Computed values

Calculations on cubic Ta in #229 (under uniaxial tension along [210], all other stress components relaxed) with DFT-r2SCAN yield a distance between the Ta-Ta neighbours that the load stretches most (at 12.5% tensile strain) of 3.678 Å, a distance between the Ta-Ta neighbours that the load stretches most (at 15% tensile strain) of 3.770 Å, a distance between the Ta-Ta neighbours that the load stretches most (at 17.5% tensile strain) of 3.868 Å, a distance between the Ta-Ta neighbours that the load stretches most (at 18.8% tensile strain) of 3.923 Å and a distance between the Ta-Ta neighbours that the load stretches most (at 20% tensile strain) of 3.996 Å.